Compound  System  Functional  Remark  Energy of the heaped or upright form less the flat-lying form [eV]
a 3-atom Bi cluster on bare Ge(100), with buckled dimers (p(2×2))  unreacted with the surface  r²SCAN+rVV10  this method missed its lab check; may include a change of the surface itself  0.52
Fe_4 cluster on α-cristobalite SiO2(101) functionalized with F at 4.9 per nm²  unreacted with the surface  r²SCAN+rVV10  this method missed its lab check; rests on an intact structure that is metastable against reacting with the surface  -1.06
a 5-atom Nb cluster on a free monolayer of MoS2, with one top S in 16 missing  unreacted with the surface  DFT-PBEsol  the same calculation in r2SCAN+rVV10 missed its lab check; rests on an intact structure that is metastable against reacting with the surface; the flat form isn't level  -0.44
Zn_6 cluster on Si(100)-(2×1) with H on both dimer atoms, one apiece  unreacted with the surface  HSE06+D3(BJ)//r²SCAN+rVV10  the same calculation in r2SCAN+rVV10 missed its lab check; a lower flat form between the capping groups may have been missed; a larger cell may hold a lower, longer shape; rests on an intact structure that is metastable against reacting with the surface; the flat form isn't level  -0.60
Nb_6 cluster supported on a MoTe2 monolayer  unreacted with the surface  r²SCAN+rVV10  this method missed its lab check; the flat form isn't level  -2.14
a 3-atom Re cluster on monolayer 1T-PtSe2  unreacted with the surface  DFT-PBEsol  the same calculation in r2SCAN+rVV10 missed its lab check; rests on an intact structure that is metastable against reacting with the surface; the flat form isn't level  -0.96
cluster of 4 In atoms on Ir(111)  unreacted with the surface  r²SCAN+rVV10  this method missed its lab check; a larger cell may hold a lower, longer shape  1.16